Simulation summary

Zr2TaC2N in P3m1, (11-20) surface, 6.5 Å film
functional: MS-PBEl
theoretical band gap: 0.00 eV